First-principles data

Zr2Ti2BiSb (I4mm), (100) surface, 4.0 Å film
functional: DFT (LDA)
density of electronic states g(E) within roughly 0.2 eV on either side of the Fermi level: 1.398 states/eV per atom

MoCo₂Ni(100) surface (I-4m2, tetragonal), film 3.5 angstroms in thickness
functional: SCAN+rVV10
remark: doubtful
magnetic moment per atom: 0.82 μB/atom

Zr₃Co₂PtAl₃(10-10) surface (P-62m, hexagonal), film 18.0 angstroms in thickness
functional: MACE-MPA-0 (machine-learned potential)
surface energy γ: 1.95 J/m2

NiSe₂, Se-site Br (Br_Se) in a sheet, 5.56% Br substitution
functional: DFT (LDA)
E_vac − E_VBM: 5.35 eV

CaLa2CoBi (P4/mmm), neutral Ca-on-La antisite, 30-atom cell, from the pure elements
functional: hybrid DFT (HSE06)
remark: doubtful: it includes the strain energy of another functional's geometry
defect formation enthalpy ΔHf: 0.57 eV

CaMnSb₂ (P4/nmm, tetragonal)
functional: HISS
remark: not the ground state
density of electronic states g(E) within roughly 0.2 eV on either side of the Fermi level: 0.274 states/eV per atom
spin polarization around the Fermi energy: 11.61 %
max. atomic spin moment ms: 4.404 Bohr magnetons

SrTa4O11 (P6322), P substituting for O (site 2 of 3), 1 in 22
functional: optB86b-vdW
calculated energy separation between the highest filled and lowest empty states: 0.721 eV

Hf₄NbS₁₀ (C2/m, monoclinic), 2D form, thickness 1 layer
functional: HSE06+D3(BJ)
remark: doubtful
E_vac − EF: 5.47 eV

InGa₂Sn(101) surface (P4/nmm, tetragonal), film 8.2 angstroms in thickness
functional: DFT (r2SCAN)
calculated Eg: 0.00 eV

Cs₃K₃TeS₂Se₃ (R3, rhombohedral)
functional: DFT-PBEsol
ΔEf: -0.92 eV/atom

Y₄ScGa₃C₄O₄ (Pm, monoclinic)
functional: SevenNet-0 (machine-learned potential)
polycrystalline shear modulus in the Voigt-Reuss-Hill approximation: 62.08 GPa
Hill-averaged Young's modulus: 158.8 GPa
highest Γ-point phonon frequency of the simulation cell: 608.0 cm-1
energy relative to the composition-weighted average of YScCO and YGaCO in their R-3m forms: 8.108 meV per atom
Poisson's ratio νH in the Hill approximation: 0.279
speed of sound (longitudinal, polycrystalline): 6.207 km/s

SnSSe (R3m, rhombohedral), neutral Se monovacancy (V_Se) (site 1 of 2), relative to the pure elements, supercell of 24 atoms
functional: hybrid DFT (HSE06)
remark: doubtful: it includes the strain energy of another functional's geometry
defect formation enthalpy ΔHf: 1.22 eV

ZrPtSe₂Te₂ (P3m1, trigonal), neutral Zr monovacancy (V_Zr) (next to 6 Se), 36 atoms per supercell
functional: r2SCAN+rVV10
average outward displacement of the defect's nearest neighbors: 0.068 angstrom
maximum change in position of a host atom: 0.517 angstrom

ScPd₂Cu (I4/mmm, tetragonal)
functional: MACE-MPA-0 (machine-learned potential)
bulk elastic modulus: 129 GPa

Nb₄SnAuC₂ (C2/m, monoclinic)
functional: DFT (r2SCAN)
ρ: 9.565 g/cm3
mean nearest-neighbour distance: 2.371 angstrom
cell length a: 28.74 angstrom
b-axis length: 3.185 angstrom
c lattice constant: 5.493 angstrom
lattice parameter β (conventional cell): 100.8 degrees

Y2Pd2In, (100) film, about 8 Å thick
functional: DFT (LDA)
calculated Eg: 0.00 eV

VPtGa(110) surface (I4mm, tetragonal), film 3.9 angstroms in thickness
functional: HSEsol
remark: doubtful: it includes the strain energy of another functional's geometry
surface energy γ: 2.03 J/m2

CaMnCl₆, neutral Mn-on-Cl antisite defect (Mn_Cl) in a sheet, 32 atoms per supercell
functional: DFT-PBEsol
remark: doubtful: a label or description may not fit the structure that was computed
total magnetization of the cell: 20 Bohr magnetons
max. atomic spin moment ms: 4.318 Bohr magnetons

HfPd4In3 (I4/mmm)
functional: SevenNet-0 (machine-learned potential)
remark: doubtful: it relaxed to a cell whose proportions differ from the given one's by over 8%
c44: 39.93 GPa
Poisson's ratio νH in the Hill approximation: 0.431
speed of sound (longitudinal, polycrystalline): 3.752 km/s
polycrystalline transverse sound velocity: 1.308 km/s
Debye characteristic temperature from elastic data: 168.8 K

La₃Ni₇Cu₂ (C2/m, monoclinic), Ni-site Ag (Ag_Ni) (6-fold site), 1 out of 21
functional: hybrid DFT (HSE06)
remark: doubtful: it includes the strain energy of another functional's geometry
ΔE_sub: 0.62 eV

LaFeIn₅ (P4/mmm, tetragonal), In-site Pb (Pb_In) (12-fold site), 1 out of 20
functional: DFT (r2SCAN)
remark: not the ground state
density of electronic states g(E) within roughly 0.4 eV on either side of the Fermi level: 0.542 states/eV per atom
spin polarization around the Fermi energy: -18.92 %
total magnetization of the cell: 8.589 Bohr magnetons
max. atomic spin moment ms: 2.553 Bohr magnetons

Ca₄AlSn₃ (I4/mcm, tetragonal)
functional: PET-OMat-S (machine-learned potential)
lowest ω_opt(Γ) (< 0 if imaginary): 72.39 cm-1

CdZn₂S₃(11-20) surface (R3m, rhombohedral), film 3.9 angstroms in thickness
functional: PET-OMAD-S (machine-learned potential)
surface energy γ: 0.35 J/m2

Ni3Cu4 (C2/m)
functional: DFT (r2SCAN)
magnetic moment per atom: 0.18 μB/atom

V₂MoMn (Pmma, orthorhombic)
functional: r2SCAN+rVV10
density of electronic states g(E) within roughly 0.4 eV on either side of the Fermi level: 0.575 states/eV per atom

TaV₃Te₈ (R-3m, rhombohedral), 2D form, 2-layer-thick film
functional: r2SCAN+D3(BJ)
density of electronic states g(E) within roughly 0.2 eV on either side of the Fermi level: 0.407 states/eV per atom
spin polarization around the Fermi energy: 50.91 %
max. atomic spin moment ms: 1.752 Bohr magnetons

Y3PtGa3Sn2 (P-62m), (10-10) surface, 18.8 Å film
functional: optB88-vdW
E_vac − EF: 3.42 eV

Mg₄CdTe₅(11-20) surface (R3m, rhombohedral), film 4.6 angstroms in thickness
functional: DFT (r2SCAN)
surface energy γ: 0.31 J/m2

Ti₃Ru(010) surface (Cmcm, orthorhombic), film 4.4 angstroms in thickness
functional: hybrid DFT (HSE06)
remark: doubtful: it includes the strain energy of another functional's geometry
surface energy γ: 2.16 J/m2

FeSi-type RuSi (P213), Te substituting for Ru, 1 in 16
functional: DFT-PBEsol
remark: doubtful
ΔE_sub: 4.96 eV

Sc4RuInGa2 (R-3m), Hf substituting for Sc (14-fold site), 1 in 16
functional: HSEsol
density of electronic states g(E) within roughly 0.4 eV on either side of the Fermi level: 0.308 states/eV per atom

Au₄Sn₂Sb (P2₁/m, monoclinic)
functional: DFT (r2SCAN)
cell length a: 6.477 angstrom
b-axis length: 5.653 angstrom
c lattice constant: 8.721 angstrom